Simulation summary

1. Ca3Pd4Al7 (No. 12): DFT (r2SCAN) calculated energy gap 0.0 eV
2. Tb4FeGa6Ge6 (No. 229): DFT (r2SCAN) Tb 5d orbital occupancy per atom 2.4, Tb 5d-band center vs. EF (occupied states) -3.28 eV, Fe 3d orbital occupancy per atom 6.8, Fe 3d-band center vs. EF (occupied states) -2.59 eV, Ga 4s orbital occupancy per atom 1.1, Ga 4s-band center vs. EF (occupied states) -6.21 eV